r2SCAN gives bulk Si with 1 As, 1 F and 2 H added and 2 Si removed (configuration 240628) an energy from the start of -2.41 eV.